Simulation summary

α-cristobalite SiO2(101) with a single-silanol density of 4.9 nm⁻², band of the antisymmetric deformation of CH3 bonded to Si (6 modes per cell) at the reacting site after the step O-H* + SiMe3(NMe2) → O-SiMe3* + HNMe2, A_cell = 1.6 nm² by HSE06-D3(BJ) (remark: such values missed their lab check in r2SCAN+rVV10; the product may have lower forms) => harmonic vibrational frequency (intensity-weighted average) 1459 1/cm
cubic Y2O3, H_i-V_Y pair, charge -2, C1 symmetry, local vibrational mode: the highest of 3 found about its light atoms, mainly a stretch of O-H by RPBE at r2SCAN's lattice => ν_harm 3477 1/cm